First-principles data

Formula; Space group; Method; Remark; Result
ordered Hf0.75Ti0.25C; Pm-3m, cubic; HSE06; -; cell volume per atom 11.9 Å³ per atom
Bi2SnTe; I-42d, tetragonal; LDA; without LO-TO splitting; highest-frequency Γ mode without LO–TO splitting 127 cm^-1
NiAlP; F-43m; BLYP; without LO-TO splitting; highest-frequency Γ mode without LO–TO splitting 280 cm^-1
Au2Cu3; R-3m, rhombohedral; r²SCAN; -; calculated band gap 0.00 eV